First-principles data

We ran r²SCAN on ZrTa2C3 (space group I4/mmm) and found that its DOS near E_F (about ±0.4 eV) is 0.287 states/eV per atom.
We ran LDA on Ni on the Co site (Ni_{Co}) (next to 6 Ge and 3 Hf) in HfCoGe (space group P-62c, No. 190) (1 in 12) and found that its DOS near E_F (about ±0.4 eV) is 0.433 states/eV per atom.
We ran r²SCAN+SOC on La substituting for Sr in Sr2N2I (space group P-1) (1 in 12) and found that its DOS near E_F (about ±0.4 eV) is 0.363 states/eV per atom.
We ran EV93 on a neutral Fe-site vacancy (V_{Fe}) in Mn2FeGaC (space group P4/mmm, No. 123) (30-atom cell) and found that its DOS near E_F (about ±0.4 eV) is 0.763 states/eV per atom, its electron spin polarization in an energy window around E_F is -21.87 %, its total spin magnetic moment of the cell is 42.5 μ_B and its highest spin magnetic moment among all atomic sites is 3.022 μ_B.
When La2YSnN (space group P2/m, No. 10) is calculated with mBEEF, the DOS near E_F (about ±0.4 eV) is 0.733 states/eV per atom.
When Co2Ti3Ge4 (space group C2/m, No. 12) is calculated with r²SCAN+rVV10, the DOS near E_F (about ±0.4 eV) is 0.652 states/eV per atom.
We ran r²SCAN on Li substituting for Cu (site 1 of 3) in Ca4Cu3Al (space group Pmm2) (1 in 12) and found that its DOS near E_F (about ±0.4 eV) is 0.638 states/eV per atom.
When Sn substituting for In in Zr2PdCu3In2 (space group P-4m2) (1 in 8) is calculated with vdW-DF2, the DOS near E_F (about ±0.4 eV) is 0.298 states/eV per atom.
When a neutral Y-site vacancy (V_{Y}) (14-fold site) in Y9In3O2 (space group P-3m1, No. 164) (28-atom cell) is calculated with PBEsol, the DOS near E_F (about ±0.4 eV) is 0.784 states/eV per atom.
We ran HSE06 on Ge on the Al site (Ge_{Al}) (site 4 of 7) in Ru2Pt5AgAl7 (space group Cm, No. 8) (1 in 21) (remark: doubtful: the cells may differ in a second way, such as a distortion that only some of them made, so their differences needn't come from the stated change) and found that its DOS near E_F (about ±0.4 eV) is 0.419 states/eV per atom.
We ran HSE06 on a neutral C vacancy in Ti3SiCN (space group P-3m1) (48-atom cell) and found that its DOS near E_F (about ±0.4 eV) is 0.295 states/eV per atom.
We ran r²SCAN on a neutral interstitial N atom (N_{i}) in Ru3CoNiAl5 (space group P4mm, No. 99) (40-atom cell) and found that its DOS near E_F (about ±0.4 eV) is 0.426 states/eV per atom.